First-principles data

| formula | symmetry | case | theory | remark | result |
|---|---|---|---|---|---|
| hexagonal WBeN2 | No. 186 | (20-21) slab | DFT (r2SCAN) | may be polar | specific surface energy 2.6 J m-2 |
| cubic PtPbTe | No. 198 | - | DFT (r2SCAN) | - | mean atomic volume 25 Å3/atom |
| cubic magnesium nitride (Mg3N2) | No. 206 | - | r2SCANh | - | mean atomic volume 12 Å3/atom |
| monoclinic Bi2Ba2O5 | No. 14 | (100) slab | DFT (r2SCAN) | - | ionization potential (IP) 5.0 eV |
| Co5Ni3Pt7 | Cmmm | - | DFT (r2SCAN) | - | K_0 220 GPa |
| Fe15Co12Cu2Ga3 | P4/mmm | - | DFT (r2SCAN) | - | mean atomic volume 12 Å3/atom |
| Ga2Al7As9 | P63cm | - | r2SCAN+rVV10 | - | mean atomic volume 23 Å3/atom |
| cubic Al3Zn | No. 221 | (100) slab | DFT (r2SCAN) | - | specific surface energy 1.0 J m-2 |
| orthorhombic BeZnS2 | No. 29 | - | DFT (r2SCAN) | - | mean atomic volume 17 Å3/atom |
| gamma-TeO2 | P212121 | (310) surface | DFT (r2SCAN) | - | specific surface energy 0.4 J m-2 |
| orthorhombic Ta4RuTe4 | No. 72 | - | DFT (r2SCAN) | - | mean atomic volume 29 Å3/atom |
| tetragonal W4Ti | No. 87 | - | DFT (r2SCAN) | - | ΔE_f -0.1 eV atom⁻¹ |
| monoclinic Ni3CoGe4 | No. 6 | - | DFT (r2SCAN) | - | mean atomic volume 13 Å3/atom |
| monoclinic AlZnBaF7 | No. 15 | - | DFT (r2SCAN) | - | rigidity modulus 28 GPa; E 71 GPa |
| tetragonal SnRb2Te5 | No. 140 | - | r2SCAN+rVV10 | - | rigidity modulus 12 GPa; E 30 GPa |
| hexagonal BiIn2 | No. 194 | (0001) slab | r2SCAN+rVV10 | - | work function φ 4.1 eV |
| triclinic Al2Be3ZnAg2Te8 | No. 1 | carriers: holes | HSE06 with spin-orbit coupling where it matters, averaged at 300 K, over all directions | - | average hole effective mass (HSE06) 0.47 m_0 |
| SrLa3Cr2Ru2O12 | P1 | - | DFT (r2SCAN) | - | largest local moment 2.33 μ_B; saturation magnetization 0.15 T; energy gain of the FM state over the most stable alternative spin configuration -33 meV per magnetic atom |
| monoclinic Cd7I12 | No. 10 | - | r2SCAN+rVV10 | - | K_0 16 GPa |
| MnRh3IrGa3 | Fd-3m | - | DFT (r2SCAN) | - | K_0 215 GPa |
| orthorhombic Sc2LaO4 | No. 63 | (001) slab | DFT (r2SCAN) | - | specific surface energy 1.3 J m-2 |
| orthorhombic W2TiN4 | No. 51 | - | DFT (r2SCAN) | - | net spin moment 0.0 μB per atom |
| MnSbSiO8 | C2221 | - | hybrid DFT (HSE06) | - | theoretical E_g (direct) 2.02 eV; theoretical energy gap including spin-orbit interaction 2.02 eV |
| hexagonal Zr5Sb3O | No. 193 | - | DFT (r2SCAN) | - | K_0 132 GPa |
| K4ZnO3 | Cc | - | hybrid DFT (HSE06) | - | theoretical E_g (direct) 3.01 eV |
| Bi4TeSe4S | R-3m | - | HSE06 with spin-orbit coupling | - | E_g,dir − E_g (HSE06+SOC) 0.00 eV; spin–orbit lowering of the HSE06 gap E_g 0.64 eV |
| monoclinic silicon carbide (SiC) | No. 4 | - | DFT (r2SCAN) | - | net spin moment 0.0 μB per atom |
| cubic Sn16In16O55Se | No. 215 | - | hybrid DFT (HSE06) | - | theoretical E_gap 2.0 eV |
| orthorhombic CdY2Se4 | No. 36 | - | hybrid DFT (HSE06) | - | theoretical E_g (direct) 2.31 eV; theoretical energy gap including spin-orbit interaction 1.80 eV |
| trigonal Ca15PoS14 | No. 164 | - | hybrid DFT (HSE06) | - | theoretical E_g (direct) 2.07 eV; theoretical energy gap including spin-orbit interaction 0.21 eV |
| trigonal Ga2Li3C3 | No. 164 | - | r2SCAN+rVV10 | - | net spin moment 0.0 μB per atom |
| Cu4Al4TeS7 | Pm | - | SCAN | - | mean atomic volume 20 Å3/atom |